DFT results

compound & symmetry & system & functional & remark & result \\
\hline
Pb$_2$Al$_2$Ba$_3$ & Immm, orthorhombic & - & MS2 & - & density of states within about 0.2 eV of the Fermi level 0.360 states/eV per atom \\
Sn$_2$ZnNi & P$\bar{3}$m1, trigonal & - & r²SCAN & - & volume 19 Å³ per atom \\
Ti2TaWN4 & P3m1 & +3% biaxial strain in the (0001) plane & SCAN & - & density of states within about 0.2 eV of the Fermi level 0.423 states/eV per atom \\
Ta$_3$Al$_3$N$_8$ & P$\bar{6}$, hexagonal & - & GGA-PBE & - & volume 14 Å³ per atom \\
V$_3$HfO$_8$ & P$\bar{4}$m2, tetragonal & - & mBJ & - & largest spin moment on one atom 0.916 μB \\
SnHfS$_4$ & P3m1, trigonal & (0001) in-plane biaxial strain of -2% & GW (G0W0@LDA) & - & theoretical smallest direct gap 2.530 eV \\
Bi2TiFeO6 & Amm2 & - & GGA-PBE & - & net magnetic moment 0.4 μB per atom \\
CoLi$_4$F$_7$ & F$\bar{4}$3m, cubic & (001) in-plane biaxial strain of +0.75% & GGA-PBE & doubtful: the cells may differ in a second way, such as a distortion that only some of them made, so their differences needn't come from the stated change & density of states within about 0.4 eV of the Fermi level 0.308 states/eV per atom; spin polarisation near the Fermi level -95.98 %; energy relative to the unstrained cell -1.738 meV/atom; mean in-plane stress, positive in tension 0.299 GPa \\